Calculated properties

## α-cristobalite SiO2(101) surface with a single-silanol density of 4.9 nm⁻², reaction O-Co(C5H5)* + NH3 → O-Co(NH2)* + CpH (co-reactant's ligand exchange; following O-H* + CoCp2 → O-Co(C5H5)* + CpH; the grafted Co is bonded to one O and one OH of the surface), 1.63 nm² cell
transition-state theory on rev-vdW-DF2//r2SCAN+rVV10 results
remark: r2SCAN+rVV10 missed its lab check on barriers; a spin crossing wasn't calculated; the products lie above the transition state; the reference surface isn't in its lowest form
log10 k_ads→TS (k in s⁻¹) at 100 °C: -10.0
log10 k_ads→TS (k in s⁻¹) at 200 °C: -5.5
log10 k_ads→TS (k in s⁻¹) at 300 °C: -2.5
log10 k_ads→TS (k in s⁻¹) at 400 °C: -0.5